{"compound": "Ga₂S₃", "space_group": "Imm2, no. 44", "method": "r²SCAN", "average Bader volume per Ga atom [Å³]": 12.6, "average Bader volume per S atom [Å³]": 28.2}
{"compound": "SrVF7", "space_group": "P21/m", "method": "r²SCAN", "hydrostatic pressure coefficient of the energy gap [meV/GPa]": -15.7, "calculated dE_g/d ln V [eV]": 0.88, "calculated change in the smallest direct energy gap per unit volumetric strain [eV]": 0.42, "bulk modulus under hydrostatic loading [GPa]": 56.3}